With PBEsol, we obtain for Ge-substituted anatase TiO2 (1 Ge on Ti sites per 16 formula units) (stress-free, space group P-4m2, the ideal anatase cell's axes a ≤ b) (remark: the same calculation in PBEsol on the r2SCAN+rVV10 structure missed its lab check) an ε_∞ along a of 6.64, a bb component of the electronic dielectric tensor of 6.64 and an optical dielectric constant along the c axis of 6.16. Calculations on the reaction O-H* + Ru(tmm)(CO)3 → O-Ru(CO)3(tmm·H)* (Ru(tmm)(CO)3 = tricarbonyl(trimethylenemethane)ruthenium) at a full inhibitor layer of butanethiol (bound by BuSH + OH* → C4H9S* + H2O; 5.2 per nm²), less one molecule per cell, on amorphous InGaZnO4 with 6.9×10¹⁴ OH/cm² (1.16 nm² cell, gas at 10 Pa) with transition-state theory on r2SCAN+rVV10 (remark: not checked against measurements; a higher saddle may lie on the way; from a constrained structure, not a true saddle; one patch of a glass that a learned potential made; the product can fall back, so it assumes a further step that takes 1 s; the slab has a lower form; with estimated vibrations) yield a log10 of the net rate per site in s⁻¹ at 150 °C, for this reaction in the absence of competing ones of -37.7, a log10 of the net rate per site in s⁻¹ at 250 °C, for this reaction in the absence of competing ones of -33.1 and a log10 of the net rate per site in s⁻¹ at 350 °C, for this reaction in the absence of competing ones of -30.0. With r2SCAN+rVV10, we obtain for H2O2 adsorption complex on hydroxylated rutile SnO2(110) (4.7 terminal OH/nm², 4.7 bridging OH/nm²) (coverage 0.78 per nm², intact) a min. d(H···O), H-bond with surface O-H as the donor of 1.71 Å, a largest-magnitude change in O-H bond length on adsorption (signed) of 0.024 Å and a largest Δr(O–O) upon adsorption of -0.001 Å. With optB88-vdW//rev-vdW-DF2, we obtain for the surface reaction CH2CHC(O)CHCHCHC(ads) + O(ads) → CH2CHC(O)CHCCHC(ads) + OH(ads) on Ni(111) (remark: not checked against measurements; close to its periodic image, so may depend on the cell's size) a reaction energy with each species adsorbed separately of 0.44 eV. With PBEsol ΔSCF on r2SCAN geometries, we obtain for a nearest-neighbor Zn_Si–S_Si pair in c-silicon (charge 0, atom: Si with 1 S at 2.34 Å and 3 Si at 2.35 to 2.37 Å, 2.3 Å from the defect) (remark: such values missed their lab check; one k-point can split like atoms by about 0.3 eV; the frozen core may make Si's shifts 10 to 20% too large; less sure, as charge may have moved towards the hole) a ΔE_B(Si 2p) relative to the perfect crystal of 0.90 eV. With r2SCAN with semicore states, we obtain for an In atom (bonded to 5 O at 2.02 to 2.26 Å) in amorphous InGaZnO_x (In/Ga/Zn molar ratio 1/1/4) (defect-free, quenched sample 2) (remark: such values missed their lab check, which had only other elements; a learned potential made the glass) a C_Q (e²qQ/h) of ¹¹⁵In of -167 MHz. Calculations on the elementary step CCCHO* + * → HCO* + C2* on Mo(110) with harmonic transition-state theory on r2SCAN+rVV10//rev-vdW-DF2 (remark: the same calculation in rev-vdW-DF2 missed its lab check on barriers) yield a log10 of the forward rate constant in s⁻¹ at 200 °C of 5.5, a log10 of the forward rate constant in s⁻¹ at 300 °C of 6.9, a log10 of the forward rate constant in s⁻¹ at 400 °C of 7.9 and a lg(k_rev/s⁻¹) at 300 °C, site-normalised, unit coverages of 1.3. Calculations on gas-phase CH3OH activation by MoCl4 through oxidative addition to yield MoH(CH3O)Cl4 with CCSD(T)//ωB97X-D3(BJ) (remark: the same calculation in ωB97M-V missed its lab check on activation energies; its basis overbinds saddles with such heavy atoms, so the barrier is probably too low) yield a H(TS) − H(separated reactants) at 298 K on the singlet (S = 0) surface of 177.9 kJ/mol.